DFT results

crystal & symmetry & theory & result \\
\hline
trigonal Ba$_3$Ti$_2$GeO$_9$ & P$\bar{3}$m1 & r2SCAN & mass per unit volume 6.43 g cm⁻³; cohesive energy 6.05 eV atom⁻¹ \\
NaTlSe & P4/nmm & r2SCAN & mass per unit volume 6.06 g cm⁻³; energy relative to the most stable decomposition products 42 meV atom⁻¹; cohesive energy 2.71 eV atom⁻¹ \\